Ba3GeSe4 (space group P4/mmm) was studied in MACE-MPA-0 (machine-learned potential), where its Hill-averaged shear modulus GH equals 22.88 GPa, its isotropic Young's modulus in the Voigt–Reuss–Hill (VRH) scheme equals 58.45 GPa, its elastic stiffness constant C11 equals 75.59 GPa, its elastic stiffness constant C12 equals 39.25 GPa, its elastic stiffness constant C13 equals 16.55 GPa and its elastic stiffness constant C33 equals 97.83 GPa.
InGa3SbAs3 (space group P1) (on the lattice of InAl3SbAs3) was studied in r2SCAN, where its Hill-averaged shear modulus GH equals 37.71 GPa, its isotropic Young's modulus in the Voigt–Reuss–Hill (VRH) scheme equals 93.82 GPa, its Poisson's ratio (Voigt–Reuss–Hill average) equals 0.244, its longitudinal wave velocity of the polycrystalline aggregate equals 4.537 km s⁻¹ and its transverse acoustic velocity vT in polycrystalline form equals 2.641 km s⁻¹.
MoTa3O8 (space group I4/mmm) was studied in SevenNet-l3i5 (machine-learned potential) (remark: doubtful: the cell's symmetry or starting geometry may have kept it from a lower structure), where its Hill-averaged shear modulus GH equals 62.81 GPa and its isotropic Young's modulus in the Voigt–Reuss–Hill (VRH) scheme equals 175.2 GPa.
Within EAM (force field), Ta8Ni3Pt (space group I4/m) is found to have a Hill-averaged shear modulus GH of 51.83 GPa, an isotropic Young's modulus in the Voigt–Reuss–Hill (VRH) scheme of 141.0 GPa, a maximum zone-centre vibrational frequency of the computational cell of 285.1 1/cm, an energy relative to the P422 ordering of 3.552 meV atom⁻¹, a Poisson's ratio (Voigt–Reuss–Hill average) of 0.360 and a longitudinal wave velocity of the polycrystalline aggregate of 3.880 km s⁻¹.
Within r2SCAN, Sn4STe3 (space group R3m) (lattice fixed to that of Ge4STe3) is found to have a Hill-averaged shear modulus GH of 25.61 GPa, an isotropic Young's modulus in the Voigt–Reuss–Hill (VRH) scheme of 69.06 GPa, an elastic stiffness constant C11 of 110.9 GPa, an elastic stiffness constant C12 of 42.01 GPa, an elastic stiffness constant C13 of 73.28 GPa and an elastic stiffness constant C33 of 83.35 GPa.
Co4Ti3 (space group I4/mmm) was studied in EAM (force field), where its Hill-averaged shear modulus GH equals 42.60 GPa, its isotropic Young's modulus in the Voigt–Reuss–Hill (VRH) scheme equals 116.0 GPa, its elastic stiffness constant C11 equals 154.5 GPa, its elastic stiffness constant C12 equals 129.4 GPa, its elastic stiffness constant C13 equals 131.3 GPa and its elastic stiffness constant C33 equals 158.7 GPa.
AuCuBa4Sb2 (space group P4/mmm) was studied in PET-OMat-S (machine-learned potential), where its Hill-averaged shear modulus GH equals 14.49 GPa, its isotropic Young's modulus in the Voigt–Reuss–Hill (VRH) scheme equals 37.27 GPa, its elastic stiffness constant C11 equals 47.41 GPa, its elastic stiffness constant C12 equals 24.20 GPa, its elastic stiffness constant C13 equals 15.57 GPa and its elastic stiffness constant C33 equals 55.79 GPa.
Na6H2ClF3 (space group Cm) was studied in SevenNet-0 (machine-learned potential), where its Hill-averaged shear modulus GH equals 17.22 GPa, its isotropic Young's modulus in the Voigt–Reuss–Hill (VRH) scheme equals 41.98 GPa, its Poisson's ratio (Voigt–Reuss–Hill average) equals 0.219, its longitudinal wave velocity of the polycrystalline aggregate equals 4.756 km s⁻¹, its transverse acoustic velocity vT in polycrystalline form equals 2.852 km s⁻¹ and its ΘD (elastic) equals 379.3 K.